Simulation summary

[mBEEF] hexagonal In3Ni3Mg2 (P6_3/mcm, no. 193), Si replacing In (SiIn), substitution level 1/12: DOS near EF (about ±0.4 eV) = 0.366 states/eV per atom
[DFT-PBEsol] orthorhombic niobium dioxide (Pnma, no. 62): DOS near EF (about ±0.4 eV) = 0.498 states/eV per atom